First-principles data

Task: estimate the r²SCAN+rVV10 result for SiH2(NEt2)2 adsorbed on Si(100)-(2×1), with one F on each dimer atom (adsorbed as the whole molecule, 0.42 per square nanometre).
Answer: deformation energy of the surface 0.07 eV, deformation energy of the adsorbate 0.04 eV, interaction energy of the deformed adsorbate and surface -0.75 eV and nonlocal dispersion term of the adsorption energy -0.46 eV

Q: What does r²SCAN+rVV10 on r²SCAN geometries give for an added Ru atom in borophosphosilicate glass, 3 B + 2 P per 14 Si (EF = Eg/2 above the VBM) (remark: not checked against measurements; the glass is a bond-switching model)?
A: The most stable charge state is 1 e.

Task: estimate the HISS result for V_O + S near the interface of a-SiO2 on a-InGaZnO4 (model 2) (0.5 Å deep in a-InGaZnO4, measured from interface 1) (remark: one site in one model; includes a wider rearrangement of the stack; the same calculation in HSE06 missed its lab check).
Answer: transition level above valence band of amorphous InGaZnO4 (+2/0) 1.85 eV

Task: estimate the RPBE//rev-vdW-DF2 result for CH3C(C)CH(a) → CH3CCH(a) + C(a), CoAl(110), Al/Co termination.
Answer: activation barrier from the adsorbed reactant 0.80 eV

Task: estimate the r²SCAN result for Au2TiAl in Fm-3m (remark: not checked against measurements; the lattice has imaginary phonons at 295 K in one or more functionals).
Answer: Fermi surface area summed over both spins 22.9 Å⁻², mean Fermi velocity 5.84 ×10⁵ m/s and density of states at the Fermi level 0.420 states/(eV atom)

Q: What does RPBE + transition-state theory with a kT/h prefactor give for the •Si≡O3 defect near the interface of SiO2 on Si-strained Si0.75Ge0.25(001) (3.6 Å into the amorphous SiO2 from interface 2, total charge 0, reaction: Si-Cl + H2O → Si-OH + HCl) (remark: one path at one site in one model; the reactants have a lower arrangement; not checked against measurements)?
A: The log10 of the zero-point-corrected forward rate per second (at 125 °C) is 0.4 and the log10 of the zero-point-corrected forward rate per second (at 400 °C) is 5.7.

Task: estimate the r²SCAN result for W substituting for Si at the (114)[1-10] symmetric tilt grain boundary in C11b WSi2 (one antisite atom per 0.82 nm²) (remark: not checked against measurements; the fracture surfaces are metastable).
Answer: Rice-Wang change in the work of separation per antisite atom (negative if embrittling) (antisite atom at its most stable site on either fracture surface) 0.18 eV, change in the work of separation per area (antisite atom at its most stable site on either fracture surface) 0.04 J/m² and free-surface segregation energy from a substitutional site in bulk WSi2 (negative if bound) (antisite atom at its most stable site on either fracture surface) -3.07 eV

Q: What does scalar-relativistic ωB97M-V give for an isolated pair of neutral Br and I atoms (lowest electronic state found, relative to the separate atoms) (remark: not checked against measurements)?
A: The interaction energy (2.2 Å apart) is -1.320 eV and the interaction energy (2.4 Å apart) is -2.009 eV.

Q: What does r²SCAN ΔSCF give for an O atom (bonded to 3 Hf at 2.06 to 2.07 Å; 4.1 Å into the amorphous HfO2 from the electrode's outer plane) in a stack of TiN(001)/amorphous HfO2/TiN(001) (remark: atoms' shifts narrowly missed their lab check; one small model of the interface; the stack has a lower, rebuilt form; the shift's zero is unsure by a few tenths of an eV)?
A: The core-level O 1s binding-energy shift (relative to the mean line 3 to 5.5 Å from the metal in the amorphous HfO2) is -0.07 eV.

Q: What does ωB97M-V/SMD//B3LYP-D4 give for splitting of Si(OSiH3)2(OH)–CH3 (a cluster mimicking low-k organosilica) at the Si–C bond by F⁻ in water (microsolvated by 3 extra waters, 1 mol/L etchant, associative route) (remark: this method missed its lab check)?
A: The Gibbs energy barrier at 25 °C (largest rise from the reactants or any minimum reached first) is 169.6 kJ/mol, the log10 of the Eyring rate per bond in s⁻¹ (25 °C, 1 mol/L of etchant) is -16.9 and the log10 of the second-order Eyring rate constant per bond in L mol⁻¹ s⁻¹ (25 °C, dilute limit) is -16.9.

Task: estimate the RPA on r²SCAN's orbitals result for interstitially incorporated Al in amorphous Si4O5N2 (net charge +1, mean of the cells) (remark: not checked against measurements; a learned potential made the glass; a lower path may be missing; from 1 of 2 cells).
Answer: change from r2SCAN in the barrier to migrate 10 Å from its lowest site 0.03 eV

Q: What does transition-state theory with Eckart tunneling on PBE0-D3(BJ)//ωB97X-D3(BJ) give for the gas-phase oxidative addition Rh(Me-amd)(CO)2 + H2 → RhH2(Me-amd)(CO)2 (Me-amd: N,N'-dimethylacetamidinate) (remark: the same calculation in ωB97M-V missed its lab check on rates; may be far slower at low pressure)?
A: The log10 of the rate constant in cm³ molecule⁻¹ s⁻¹ (100 °C, high-pressure limit) is -22.9, the log10 of the rate constant in cm³ molecule⁻¹ s⁻¹ (200 °C, high-pressure limit) is -20.5, the log10 of the rate constant in cm³ molecule⁻¹ s⁻¹ (300 °C, high-pressure limit) is -19.0 and the log10 of the rate constant in cm³ molecule⁻¹ s⁻¹ (400 °C, high-pressure limit) is -17.9.